Simulation summary

## InGaZnO4 (amorphous, low density, 4.75 g/cm³), O atom (bonded to 1 In and 2 Ga; 2.93 Å from the defect) at an O vacancy holding one H (charge -1; as H on metal; the missing O was bonded to 2 In and 1 Zn; nearest metals In at 2.1 Å, In at 2.1 Å, Zn at 2.2 Å, Zn at 2.7 Å and Zn at 3.6 Å)
r2SCAN results
remark: not checked against measurements; a learned potential made the glass; metals trap two of the electrons, and in HSE06 such forms are almost never as stable as charge +1; without the cell's charged background, about 0.2 eV higher per unit of positive charge; with the core hole its sign may differ
initial-state O 1s binding-energy shift (relative to its element's mean in the defect-free film): 0.42 eV
initial-state O 1s binding-energy shift (relative to the same atom without the defect): -0.12 eV